Compound; Symmetry; System; Theory; Remark; Result
CaYZn4; No. 71; -; r2SCAN meta-GGA; -; net magnetization 0.00 Bohr magnetons per atom
Sc4AsSe3; R-3m; spin-orbit: if heavy; r2SCAN meta-GGA; -; electrical resistivity of a square nanowire 8 nm wide at 300 K (r2SCAN, with any SOC correction) 55.3 μΩ-cm
Ag2CdSiS4; No. 121; -; r2SCAN meta-GGA; -; ΔEf -0.56 eV/atom
Cu4TiTe4; No. 215; -; r2SCAN+rVV10; -; net magnetization 0.00 Bohr magnetons per atom
V6MnGa; Pm-3; -; r2SCAN meta-GGA; -; "percentage of the positive CTE contribution offset by negative-Grüneisen modes at 300 K (r2SCAN) 0.00 %; r2SCAN full-QHA average linear CTE at 300 K 8.3 10⁻⁶/K"
Te2O5 (ditellurium pentoxide); No. 4; -; r2SCAN meta-GGA; -; "lattice thermal conductivity along the most conductive direction at 300 K (BTE, r2SCAN) 9.05 W/(m K); r2SCAN isotope effect P = (κ_pure − κ_nat)/κ_nat on the lattice thermal conductivity at 300 K 1.12 %"
ThGe2; Cmcm; -; r2SCAN, for the best-conducting or the mean polarisation; above a zero of ε1 at 2.50 eV that is too damped to count; energy of the first plasmon for the polarisation of highest conductivity or averaged over polarisations 15.33 eV
Fe3Pt; P63/mmc; -; r2SCAN meta-GGA; -; "theoretical density 11.36 g/cc; E_hull (compound itself excluded from the hull) 91 meV/atom; atomization energy per atom 5.03 eV/atom; DOS at the Fermi level 0.72 per eV per atom"
Sc4CoAl; No. 216; -; r2SCAN meta-GGA; -; "theoretical density 3.69 g/cc; E_hull (compound itself excluded from the hull) 15 meV/atom; atomization energy per atom 4.34 eV/atom; DOS at the Fermi level 0.67 per eV per atom"
In2Te3 (indium(III) telluride); No. 44; -; r2SCAN+rVV10; -; "shear modulus G 14 GPa; Young's modulus (Y) 35 GPa"
defect chalcopyrite cadmium gallium selenide; -; (101) surface; r2SCAN meta-GGA; -; surface energy γ 0.46 J/m²
BaPdGe2; No. 63; (110) surface; r2SCAN meta-GGA; -; vacuum work function 2.49 eV
V3Rh2; No. 139; -; r2SCAN meta-GGA; -; incompressibility 211 GPa
Sc3Rh2Ga9; No. 71; -; r2SCAN meta-GGA; -; ΔEf -0.67 eV/atom
tetragonal TlInTe2; I4/mcm; (100) surface; r2SCAN meta-GGA; -; surface energy γ 0.18 J/m²
CdBeS2; No. 122; -; r2SCAN, of the electrons alone, at long wavelengths; -; "birefringence 0.086; refr. index 2.317"
spinel CuInSnS4; No. 74; -; r2SCAN meta-GGA; -; "shear modulus G 35 GPa; Young's modulus (Y) 93 GPa"
Zn2BeO3; No. 36; -; HSE06 hybrid DFT; -; "HSE06 conduction-band complexity factor 1; HSE06 conduction-band effective mass in the light-mass direction 0.34 mₑ; HSE06 conduction-band effective mass in the heavy-mass direction 0.36 mₑ; assured n-type complexity factor calculated with the HSE06 hybrid functional 1; assured conduction-band density of states effective mass at the HSE06 level 0.34 mₑ; min[E_CB2(k) − E_CB1(k)] for k near the CBM (HSE06, up to 5 eV) 4.16 eV"
Er2O2Te; C2/c; (100) surface; r2SCAN meta-GGA; 4f levels left out; IP 6.21 eV
Mn3Al2B2; No. 65; -; r2SCAN+DMFT at 600 K with a fixed double counting, paramagnetic, from the conductivity under 0.5 eV; -; DMFT plasma energy from the partial conductivity sum rule with a cutoff of 0.5 eV 3.26 eV
Cu2InAlTe4; I-4; -; r2SCAN meta-GGA; -; ε_elec from r2SCAN 9.89
Mg6TeS5; No. 12; -; HSE06 hybrid DFT; -; net magnetization 0.00 Bohr magnetons per atom
Li2In5; No. 12; (112) surface; r2SCAN meta-GGA; -; vacuum work function 3.81 eV
PbGe(BO3)2; R-3; -; HSE06 hybrid DFT; -; phonon thermal conductivity in the direction of highest conductivity at 300 K from HSE06 Boltzmann transport calculations 5.90 W/(m K)